Calculated properties

compound & symmetry & case & method & remark & result \\
\hline
F$_2$H$_2$LaLi & R3m & under 8 GPa pressure & PBE+D3 & - & volume 10.8 Å³ per atom \\
CoRhRuTa & Pmmm & under 7.5 GPa pressure & PBE & - & calculated band gap 0.00 eV \\
BaSrZr2O6 & Fm-3m & +1.6% biaxial strain in the (111) plane & rigid-ion Morse (force field) & - & energy relative to the unstrained cell 6.727 meV/atom; mean in-plane stress, positive in tension 4.553 GPa \\
Ca2AuAs & Fm-3m & +3% biaxial strain in the (110) plane & PBEsol & - & lowest optical phonon at the zone centre (negative if imaginary) 42.42 cm⁻¹ \\
HfO$_8$SiZr$_2$ & P$\bar{4}$m2 & - & PBE & - & calculated band gap 1.66 eV \\
MoPtTe$_4$ & P$\bar{6}$m2 & -2% (0001) biaxial strain & rev-vdW-DF2 & - & density of states within about 0.2 eV of the Fermi level 0.402 states/eV per atom; mean in-plane stress, positive in tension -1.282 GPa \\
NZr & P6$_3$/mmc & - & r2SCAN & - & density of states within about 0.2 eV of the Fermi level 0.262 states/eV per atom \\
CoNdO$_6$Se & P$\bar{3}$1c & - & r2SCAN & 4f levels left out & calculated gap between filled and empty bands at the mesh's k-points, which can be wider than the band gap (0 if under 0.1 eV) 2.19 eV \\
Hf$_2$O$_8$SiZr & Cmmm & - & PBEsol & - & formation energy -3.30 eV per atom \\
Zr11VO24 & Pmm2 & +3% biaxial strain in the (001) plane, other dimensions held & CHGNet 0.3.0+D3(BJ) (machine-learned potential) & - & energy relative to the unstrained cell 29.57 meV/atom; mean in-plane stress, positive in tension 13.13 GPa \\
TiTaNb2N4 & P4/mmm & at 1.5 GPa & PBEsol & - & density of states within about 0.2 eV of the Fermi level 0.444 states/eV per atom \\
GeIn$_6$N$_8$Zn & P3m1 & applied [1$\bar{1}$00]–[0001] shear of +3.38% & PBE & - & energy relative to the unstrained cell 2.736 meV/atom; shear stress 1.728 GPa \\
3R-MoSe$_2$ & R3m & -3% (0001) biaxial strain & PBE+D3(BJ) & - & energy relative to the unstrained cell 26.11 meV/atom; mean in-plane stress, positive in tension -7.276 GPa \\
GeSiTaZr & Pmm2 & - & PBEsol & - & volume 17.1 Å³ per atom \\
Al$_3$Co$_2$CuW$_2$ & Pmmm & under biaxial strain of +1.5% in the (100) plane, other dimensions fixed & r2SCAN+rVV10 & - & density of states within about 0.2 eV of the Fermi level 0.796 states/eV per atom \\
AlGa$_6$InSb$_8$ & F$\bar{4}$3m & - & LDA & - & calculated band gap 0.00 eV \\